trigonal RhCo (P3m1) by DFT-LDA => DOS near EF (about ±0.4 eV) 1.363 states/eV per atom, spin polarization P close to the Fermi level -10.46 %, largest local spin magnetic moment μ_spin 1.766 μB